* BiScSTe2, two-dimensional crystal, biaxial in-plane strain ε = +2%: DFT (PBE) strain energy 5.239 meV/atom, mean in-plane stress (σxx + σyy)/2 (negative in compression) 1.498 N/m
* CuNi4FeS8 in F-43m, No. 216, -1% uniaxial deformation along [111]: PET-OMAD-S (machine-learned potential) strain energy 0.499 meV/atom, stress along the uniaxial loading direction (positive for tension) -1.143 GPa
* ordered SnS1.75Se0.25 in R3m, No. 160, -1.2% uniaxial deformation along [11-20]: DFT (PBEsol) strain energy 0.763 meV/atom, stress along the uniaxial loading direction (positive for tension) -0.833 GPa
* Cd2I3Cl in R-3m, +1.6% biaxial strain in the (0001) plane, other dimensions held: PBE+D3(BJ) strain energy 2.470 meV/atom, average in-plane stress (tensile positive) 0.877 GPa
* Ge2SSe in Pmc21, +1.5% biaxial strain in the (001) plane: DFT-LDA strain energy 3.287 meV/atom, average in-plane stress (tensile positive) 1.609 GPa
* ordered Sn0.5Ge0.5O in P4/nmm, No. 129, (001)-plane biaxial strain: -0.75%: rVV10 strain energy 1.182 meV/atom, average in-plane stress (tensile positive) -1.434 GPa
* molybdenum(IV) telluride, two-dimensional crystal, in-plane uniaxial ε = +0.8%, ⊥ shortest lattice translation: r2SCAN meta-GGA strain energy 0.478 meV/atom, uniaxial stress (tension positive) 0.643 N/m
* Pb2BiTaO6 in Amm2, No. 38, (001)-plane biaxial strain: -2.25%: DFT (PBEsol) strain energy 7.025 meV/atom, average in-plane stress (tensile positive) -2.978 GPa